{"compound": "trigonal HgZn7S4Te4", "space_group": "P3m1, No. 156", "method": "DFT-LDA", "calculated HOMO-LUMO gap [eV]": 0.000}